Simulation summary

## (2×1) Si(100) with H on every dimer atom, one each, etch step (*Ge)(*Si)(*SiH)SiF + HF(g) + H2O(g) → (*Ge)(*SiH)SiF2 + *SiH + H2O(g) (HF breaking the Si-Si back bond, with H2O as the proton's relay; Ge in place of one of the site's Si neighbours), A = 1.18 nm² per surface cell
r²SCAN+rVV10 results
remark: this method missed its lab check on barriers; a higher saddle may lie on the way; the saddle covers only a later part of the step; the saddle covers only part of the step
ETS − E_products(ads): 1.53 eV